Calculated properties

SiOCH model surface of methylated a-SiO$_2$ (2.8 Si-CH$_3$/nm², 1.4 OH/nm²), reaction O-H* + Ru(tmm)(CO)3 → O-Ru(CO)3(tmm·H)* (Ru(tmm)(CO)3 = tricarbonyl(trimethylenemethane)ruthenium) at a full inhibitor layer of acetic acid (bound by AcOH + OH* → C2H3O2* + H2O; 0.7 per nm²), simulation cell cross-section 1.45 nm² by r²SCAN+rVV10 (remark: one patch of a glass that a learned potential made; the slab may have a lower form) -> Bader charge of the reacting O atom at the transition state -1.44 e, Bader charge of the reacting H atom at the transition state 0.50 e, Bader charge of the reacting Ru atom at the transition state 0.99 e, Bader charge of the reacting C atom at the transition state -0.18 e